Computed values

Q: What does r2SCAN meta-GGA give for TaBe3 (R-3m) (no spin)?
A: The compression modulus is 170 GPa.

Q: What does r2SCAN meta-GGA give for β-PbO2?
A: The elongation of the equilibrium morphology is 1.16, the equilibrium crystal shape (ECS) flatness is 1, the Wulff area ratio A_{hkl}/A_total for the dominant form is 40 %, the surface energy weighted by Wulff facet area fractions is 0.916 J m⁻², the formation energy of a 5-nanometer particle is -0.860 eV/atom and the sphericity (Wulff construction) is 0.93.